Computed values

HSE06 run on Li2YScSe2S2 [P2/m, monoclinic] (remark: doubtful: it includes the strain energy of another functional's geometry) finished: formation energy referenced to the P2/m phases of Li2YScSe4 and Li2YScS4 = 3.745 meV/atom